DFT results

Sr$_{2}$PdPtAs$_{2}$ [No. 7] by PBEsol+DMFT => largest persistent d-electron local moment in the paramagnet 0.014 μ_B, largest equal-time local magnetic moment of any d shell 0.612 μ_B, quasiparticle mass enhancement 1.004
Zr$_{2}$NbCo$_{6}$Sn$_{3}$ [No. 71] by PBEsol+DMFT => largest persistent d-electron local moment in the paramagnet 0.638 μ_B, largest equal-time local magnetic moment of any d shell 1.695 μ_B, quasiparticle mass enhancement 2.141
Ti$_{2}$VCN$_{2}$ [No. 8] by PBEsol+DMFT => largest persistent d-electron local moment in the paramagnet 0.296 μ_B, largest equal-time local magnetic moment of any d shell 1.735 μ_B, quasiparticle mass enhancement 1.254
CrMn$_{2}$Ni [No. 123], uniaxial ε_[100] = +1.5%, ε$_{⊥}$ = 0 by PBEsol+DMFT => largest persistent d-electron local moment in the paramagnet 3.493 μ_B, largest equal-time local magnetic moment of any d shell 3.664 μ_B
VGe$_{2}$ (vanadium digermanide) [No. 139] by PBEsol+DMFT => largest persistent d-electron local moment in the paramagnet 0.196 μ_B, largest equal-time local magnetic moment of any d shell 1.903 μ_B, quasiparticle mass enhancement 1.251
NbS2 [Cm] by PBEsol+DMFT => largest persistent d-electron local moment in the paramagnet 0.257 μ_B, largest equal-time local magnetic moment of any d shell 1.690 μ_B, quasiparticle mass enhancement 1.187
CaCo$_{3}$ZnAl [No. 10] by PBEsol+DMFT => largest persistent d-electron local moment in the paramagnet 0.746 μ_B, largest equal-time local magnetic moment of any d shell 1.518 μ_B, quasiparticle mass enhancement 2.534
TiGe [No. 194] by PBEsol+DMFT => largest persistent d-electron local moment in the paramagnet 0.088 μ_B, largest equal-time local magnetic moment of any d shell 1.560 μ_B, quasiparticle mass enhancement 1.139
L12-ordered CrPt$_{3}$, +0.75% (001) biaxial strain by PBEsol+DMFT => largest persistent d-electron local moment in the paramagnet 3.550 μ_B, largest equal-time local magnetic moment of any d shell 3.789 μ_B
CrCu3 [Pm-3m] by PBEsol+DMFT (remark: not the ground state) => largest persistent d-electron local moment in the paramagnet 4.199 μ_B, largest equal-time local magnetic moment of any d shell 4.300 μ_B
HfNb$_{2}$MoO$_{6}$ [No. 146] by PBEsol+DMFT => largest persistent d-electron local moment in the paramagnet 1.465 μ_B, largest equal-time local magnetic moment of any d shell 1.961 μ_B
MnBeZn2O4 [I-42m] by PBEsol+DMFT => largest persistent d-electron local moment in the paramagnet 4.819 μ_B, largest equal-time local magnetic moment of any d shell 4.837 μ_B
Rh2In3 [P-3m1] by PBEsol+DMFT => largest persistent d-electron local moment in the paramagnet 0.062 μ_B, largest equal-time local magnetic moment of any d shell 1.133 μ_B, quasiparticle mass enhancement 1.084
Ti$_{6}$ZnGa [No. 200] by PBEsol+DMFT => largest persistent d-electron local moment in the paramagnet 0.180 μ_B, largest equal-time local magnetic moment of any d shell 1.681 μ_B, quasiparticle mass enhancement 1.231
HfCrPt$_{4}$ [No. 47], with the lattice vectors of HfMoPt$_{4}$ by PBEsol+DMFT => largest persistent d-electron local moment in the paramagnet 3.432 μ_B, largest equal-time local magnetic moment of any d shell 3.700 μ_B
MnGa$_{4}$ [No. 229], +2% (001) biaxial strain by PBEsol+DMFT => largest persistent d-electron local moment in the paramagnet 0.738 μ_B, largest equal-time local magnetic moment of any d shell 2.042 μ_B, quasiparticle mass enhancement 1.778
dhcp palladium by PBEsol+DMFT => largest persistent d-electron local moment in the paramagnet 0.141 μ_B, largest equal-time local magnetic moment of any d shell 0.741 μ_B, quasiparticle mass enhancement 1.301
ordered Zr$_{0.5}$Ti$_{0.5}$Zn$_{2}$ [No. 216] by PBEsol+DMFT => largest persistent d-electron local moment in the paramagnet 1.119 μ_B, largest equal-time local magnetic moment of any d shell 1.972 μ_B, quasiparticle mass enhancement 1.678
MoHgInF$_{6}$ [No. 149], with the lattice vectors of MoZnInF$_{6}$ by PBEsol+DMFT => largest persistent d-electron local moment in the paramagnet 2.855 μ_B, largest equal-time local magnetic moment of any d shell 2.955 μ_B
Zr$_{4}$PdLi [No. 123] by PBEsol+DMFT => largest persistent d-electron local moment in the paramagnet 0.012 μ_B, largest equal-time local magnetic moment of any d shell 0.782 μ_B, quasiparticle mass enhancement 1.004
ZrPd2Ga [Fm-3m] by PBEsol+DMFT => largest persistent d-electron local moment in the paramagnet 0.025 μ_B, largest equal-time local magnetic moment of any d shell 0.786 μ_B, quasiparticle mass enhancement 1.018
half-Heusler ScPdSb, (001) in-plane biaxial strain of +1.5%, no out-of-plane cell relaxation by PBEsol+DMFT => largest persistent d-electron local moment in the paramagnet 0.000 μ_B, largest equal-time local magnetic moment of any d shell 0.730 μ_B
CoAsTe [No. 31] by PBEsol+DMFT => largest persistent d-electron local moment in the paramagnet 0.058 μ_B, largest equal-time local magnetic moment of any d shell 1.332 μ_B, quasiparticle mass enhancement 1.205
HfZr$_{2}$TiN$_{2}$ [No. 38] by PBEsol+DMFT => largest persistent d-electron local moment in the paramagnet 0.072 μ_B, largest equal-time local magnetic moment of any d shell 1.502 μ_B, quasiparticle mass enhancement 1.055